Calculated properties

r2SCAN predicts that orthorhombic CaFe₂Ga (Pmma) has a density of states at the Fermi energy of 0.60 per eV per atom.